In2PSb (C2)
functional: PBEsol
remark: without LO-TO splitting
top zone-centre optical mode: 309 cm-1

YTi₃O₆ (R3)
functional: MACE-MPA-0 (machine-learned potential)
GH: 47.57 GPa
Young's modulus E in the Hill approximation: 131.4 GPa
highest Γ-point phonon frequency of the simulation cell: 492.2 cm-1
enthalpy of mixing ΔH_mix from the R-3c end members Ti₂O₃ and Y₂O₃: 53.63 meV atom⁻¹
ν (Hill average): 0.381
longitudinal wave velocity of the polycrystalline aggregate: 7.210 km/s

Ta₂WGe₆ (C222), Ga_Ge defect (next to 5 Ge, 2 Ta and 3 W), 1 of 24 replaced
functional: r²SCAN+rVV10
near-Fermi-level density of states (DOS, window half-width ≈ 0.4 eV): 0.292 states/eV per atom

(10-10)-oriented RhCo₃Pt₂ surface (P-3m1), t_film = 4.6 Å
functional: PBEsol
near-Fermi-level density of states (DOS, window half-width ≈ 0.2 eV): 1.276 states/eV per atom
spin polarization around the Fermi energy: -57.55 %
highest spin moment of any atom: 2.060 μB